Simulation summary

Calculations on tetragonal LiY3Te4 in I4/mmm, No. 139 with r²SCAN+rVV10, from the optical spectrum yield a plasma frequency of the conduction electrons of 3.85 eV. With r²SCAN+rVV10, we obtain for In4Bi3As in P-43m a daylight transmittance at a film thickness of 10 nm of 35 %, a LSPR quality factor −ε′/ε″ (λ = 532 nm) of 0.00, a reflectance at 532 nm of 39 % and a ΔR between polarizations at 532 nm of 0 points. With HSEsol, we obtain for tetragonal Rb2CdSnS4 in I-42m, No. 121 an E_form of -0.95 eV/atom. With r²SCAN, we obtain for the (21-31) facet of β-tellurium(VI) oxide a surface energy γ of 1.32 J m⁻².